Calculated properties

Within PBEsol+SOC, a Sn_Pt center in fluorite-type PtIn2 (25% Sn-doped) is found to have a density of states within about 0.4 eV of the Fermi level of 0.335 states/eV per atom.

A P_Cu× center (site 2 of 2) in Y2Cu2P3 [P-1, #2] (28 atoms per supercell) was studied in DFT (PBEsol), where its density of states within about 0.4 eV of the Fermi level equals 0.251 states/eV per atom.

ordered PbS0.6Se0.4 [C2/m, #12] was studied in HSEsol+SOC, where its theoretical smallest direct gap equals 0.217 eV.

Within r2SCAN+D3(BJ)-ATM, the (001) facet of In2VO5 [Cmcm, #63] (15.4 Å slab) is found to have a largest spin moment on one atom of 0.875 μB.

Within MACE-MPA-0 (machine-learned potential), ordered Sr1.5Ca0.5PdNiAs4 [Cm, #8] is found to have a bulk modulus of 68 GPa.

Within HSE12, the (010) facet of Cs2NiPo2 [Immm, #71] (8.4 Å slab) is found to have a theoretical band gap of 1.62 eV.

A S_O center (site 2 of 4) in Ba3ZrTa2O9 [P4/mmm, #123] (on 1 of 18 sublattice sites) was studied in HSE06 hybrid DFT, where its substitution energy equals 3.64 eV.

A Co_Si× center in ThCr2Si2-type LaCo2Si2 [I4/mmm, #139] (25 atoms per supercell) was studied in DFT (PBEsol), where its density of states within about 0.4 eV of the Fermi level equals 0.808 states/eV per atom.

Within HSE06 hybrid DFT, a Va_F× center in PbFCl-type CaFCl (biaxially strained by +1.2% in the (001) plane, cell of 24 atoms) is found to have a theoretical widest gap near the Fermi level of 4.634 eV, a theoretical gap between filled and empty levels of 1.593 eV, a net spin moment of the cell of 1 μB and a largest spin moment on one atom of 0.037 μB.

The (010) surface of MgCdZnTe3 [Imm2] (6.7 Å film) was studied in HISS, where its theoretical smallest direct gap equals 2.876 eV.

Within HSE06 hybrid DFT, a La_Ba center in BaMgAu2Al2 [P-3m1, #164] (on 1 of 9 sublattice sites) (remark: doubtful) is found to have a substitution energy of -0.28 eV.

The (010) surface of TiCu2 [Cmcm] (4.5 Å film) was studied in DFT (PBEsol), where its mean distance to the nearest neighbour equals 2.479 Å, its distance between the film's outermost nuclei equals 2.335 Å and its shortest distance between two atoms equals 2.451 Å.

Within DFT (PBEsol), an As_Te center (site 4 of 5) in Pb5Cd2Se2Te5 [Cm, #8] (on 1 of 15 sublattice sites) is found to have a theoretical widest gap near the Fermi level of 0.207 eV and a theoretical gap between filled and empty levels of 0.000 eV.

A two-dimensional crystal of ordered MoS0.5Te1.5 [Pmn21, #31] (layer count 1) was studied in DFT-LDA (remark: doubtful), where its ionization potential equals 4.93 eV.

Within BEEF-vdW, the (110) facet of Ca2Ti3O8 [C2/m, #12] (15.7 Å slab) is found to have an ionization potential of 6.34 eV.

Within HISS, MgPtPd4 [Cmmm, #65] is found to have a theoretical band gap of 0.00 eV.

The (001) facet of VNbO4 [I41/a, #88] (5.1 Å slab) was studied in HSE06 hybrid DFT, where its electron affinity equals 4.25 eV.

Mo substituting for W in V6WGe [Pm-3] (1 in 4) was studied in DFT (PBEsol), where its substitution energy equals -0.02 eV.

A Ti_Zn× center in Ti4Zn [I4/mmm, #139] (25 atoms per supercell) was studied in MS-PBEl, where its density of states within about 0.4 eV of the Fermi level equals 1.287 states/eV per atom.

The (110) facet of LaCuIn2 [Cmcm, #63] (8.3 Å slab) was studied in r2SCAN+SOC, where its density of states within about 0.2 eV of the Fermi level equals 0.738 states/eV per atom.

A Va_Zn× center in Sc4Ir2PdZn [R-3m, #166] (32 atoms per supercell) was studied in r2SCAN meta-GGA, where its mean outward shift of the defect site's first shell of neighbours equals -0.080 Å and its largest shift of a host atom equals 0.081 Å.

La10ZnAgPb6 [P-31m, #162] was studied in HSE06 hybrid DFT, where its theoretical band gap equals 0.00 eV.

A C_N center (next to 1 Ga and 3 In) in ordered In0.5Ga0.5N [R3m, #160] (on 1 of 14 sublattice sites) was studied in DFT (PBEsol) (remark: doubtful: the moment doesn't fit the electron count, so bands are partly filled on this k-mesh), where its net spin moment of the cell equals 0.849 μB and its largest spin moment on one atom equals 0.203 μB.

Within HSE06 hybrid DFT, an Ag_Pd center in Y3Pd2Al7 [R-3m, #166] (on 1 of 8 sublattice sites) is found to have a density of states within about 0.4 eV of the Fermi level of 0.386 states/eV per atom.

Within MACE-MPA-0 (machine-learned potential), VW2CN2 [P-6m2, #187] is found to have a bulk modulus of 338 GPa.

Within r2SCAN meta-GGA, a Va_Pd× center (next to 4 Mn and 8 Pd) in MnPd6Al [P4/mmm, #123] (32 atoms per supercell) is found to have a mean outward shift of the defect site's first shell of neighbours of -0.033 Å and a largest shift of a host atom of 0.043 Å.

Within RPA@r2SCAN, Hf6CN [P312, #149] is found to have an energy of mixing from Hf3N and Hf3C in the P6322 structure of -0.059 meV/atom.

Within r2SCAN+D3(BJ)-ATM, a sheet of CdI2 [R-3m] (2 layers) is found to have a hole mass (harmonic mean over directions) of 0.647 m_e.

Within DFT (PBEsol), the (010) facet of CaTi2WO8 [C2/m, #12] (9.6 Å slab) is found to have an electron affinity of 5.18 eV.

Within OFR2, an Al_Hf× center (6-fold site) in Hf2Al2Si2C5 [R3m, #160] (44 atoms per supercell) is found to have a density of states within about 0.4 eV of the Fermi level of 0.136 states/eV per atom.

Within PBEsol+DMFT, a vanadium substitutional on chromium in Cr4AgZnS8 [F-43m, #216] (25% V-doped) is found to have a largest lasting moment of a d shell in the paramagnet of 3.040 μB and a largest instantaneous moment of a d shell of 3.277 μB.

The (101) facet of Ir4Cu [I4/m, #87] (9.6 Å slab) was studied in SCAN+rVV10, where its density of states within about 0.2 eV of the Fermi level equals 0.910 states/eV per atom.